Calculations on the gas-phase reaction [RhCl(PF3)2]2 → 2 RhCl(PF3)2 with ωB97M(2)//PBE0-D3(BJ) (remark: not checked against measurements) yield a dissociation enthalpy at 298 K of 269.5 kJ/mol. With ωB97M-V//PBE0-D3(BJ), we obtain for the gas-phase reaction [IrCl(PF3)2]2 → 2 IrCl(PF3)2 (remark: not checked against measurements) a dissociation enthalpy at 298 K of 238.9 kJ/mol, a Gibbs energy of reaction at 298 K and 1 bar of 179 kJ/mol, a Gibbs energy of reaction at 500 K and 1 bar of 137 kJ/mol and a Gibbs energy of reaction at 700 K and 1 bar of 95 kJ/mol.